Compound; Space group; System; Functional; Result; experiment
hexagonal NiSe; -; -; rev-vdW-DF2; "calculated density 7.483 g/cc; average distance from each atom to its closest neighbor 2.492 Å; unit-cell parameter a 3.684 Å; c-axis length 5.199 Å; shortest Ni nearest-neighbor distance 2.492 Å"; density 7.2 g/cm³ (hexagonal, 298 K), a = 3.67, c = 5.34 Å (NiAs type (β), X-ray powder diffraction)
SMoO6; P4212, tetragonal; -; DFT-PBEsol; "calculated density 3.470 g/cc; average distance from each atom to its closest neighbor 1.688 Å; unit-cell parameter a 4.747 Å; c-axis length 9.517 Å; ⟨dNN⟩ (S site, 5-fold coordination) 1.709 Å"; -
FeRuSc2O6; Pmm2, orthorhombic; -; DFT-PBEsol; "calculated density 4.701 g/cc; average distance from each atom to its closest neighbor 1.940 Å; unit-cell parameter a 3.561 Å; b-axis length 7.117 Å; c-axis length 4.778 Å; ⟨dNN⟩ (Sc site, 8-fold coordination) 2.403 Å"; -
AlB5Sb6; P-6m2, hexagonal; -; PBE+D3(BJ); "calculated density 5.284 g/cc; average distance from each atom to its closest neighbor 2.303 Å; unit-cell parameter a 3.899 Å; c-axis length 19.37 Å; ⟨dNN⟩ (Sb site, 3-fold coordination) 2.307 Å"; -
SnIn2Ti12Si; P-6m2, hexagonal; -; DFT-PBEsol; "calculated density 5.863 g/cc; average distance from each atom to its closest neighbor 2.819 Å; unit-cell parameter a 5.768 Å; c-axis length 9.345 Å; ⟨dNN⟩ (Si site, 12-fold coordination) 2.838 Å"; -
AgAu2; P63/mmc, hexagonal; -; DFT-PBEsol; "calculated density 16.22 g/cc; average distance from each atom to its closest neighbor 2.704 Å; unit-cell parameter a 4.646 Å; c-axis length 5.496 Å; ⟨dNN⟩ (Ag site, 11-fold coordination) 2.875 Å"; -
Zn3Au; R-3m, rhombohedral; -; DFT-PBE; "calculated density 10.23 g/cc; average distance from each atom to its closest neighbor 2.746 Å; unit-cell parameter a 2.891 Å; c-axis length 26.43 Å; ⟨dNN⟩ (Zn site, 12-fold coordination) 2.822 Å"; -
ScCuCl2Br2; Cm, monoclinic; -; PBE+D3(BJ); "calculated density 3.821 g/cc; average distance from each atom to its closest neighbor 2.502 Å; unit-cell parameter a 12.37 Å; b-axis length 3.693 Å; c-axis length 6.495 Å; angle between the a and c axes of the conventional cell 96.36 deg"; -
NbZrTaO6; P3m1; -; DFT-PBE; "calculated density 7.934 g/cc; average distance from each atom to its closest neighbor 2.121 Å; unit-cell parameter a 3.586 Å; c-axis length 8.663 Å; ⟨dNN⟩ (Ta site, 8-fold coordination) 2.138 Å"; -
Pd2Ru2Si3Ge; Pm, monoclinic; -; DFT-PBE; "calculated density 8.159 g/cc; average distance from each atom to its closest neighbor 2.437 Å; unit-cell parameter a 5.664 Å; b-axis length 3.151 Å; c-axis length 6.520 Å; angle between the a and c axes of the conventional cell 90.01 deg"; -
cubic BaTiO3; Pm-3m; -; DFT-PBEsol; "calculated density 6.179 g/cc; average distance from each atom to its closest neighbor 2.151 Å; unit-cell parameter a 3.972 Å; ⟨dNN⟩ (Ba site, 8-fold coordination) 2.809 Å"; density 6.02 g/cm³ (cubic), a = 4.01 Å (cubic perovskite)
Ba2ZrTiO6; Fm-3m; +1% biaxial strain in the (001) plane; DFT-PBEsol; "calculated density 6.176 g/cc; average distance from each atom to its closest neighbor 2.175 Å; distance from titanium to the closest atom in its first coordination shell 1.962 Å; first-shell Ti bond distance (max.) 2.000 Å; strain component in the direction normal to (001) -0.587 %"; -
CrTiN2; R-3m, rhombohedral; -; DFT-PBEsol; "calculated density 5.994 g/cc; average distance from each atom to its closest neighbor 2.060 Å"; -
CaB2I8; P-3m1, trigonal; -; PBE+D3(BJ); "calculated density 3.913 g/cc; average distance from each atom to its closest neighbor 2.320 Å; unit-cell parameter a 7.692 Å; c-axis length 8.920 Å; ⟨dNN⟩ (Ca site, 6-fold coordination) 3.131 Å"; -
PbSiBi2; R3m; -; rev-vdW-DF2; "calculated density 8.054 g/cc; average distance from each atom to its closest neighbor 2.857 Å; unit-cell parameter a 3.936 Å; c-axis length 30.11 Å; average distance from the Bi site to its first coordination shell 2.695 Å"; -
ScGaAl2N4; P3m1; -; DFT-PBE; "calculated density 3.922 g/cc; average distance from each atom to its closest neighbor 1.943 Å; unit-cell parameter a 3.243 Å; c-axis length 10.45 Å; ⟨dNN⟩ (Sc site, 4-fold coordination) 2.056 Å"; -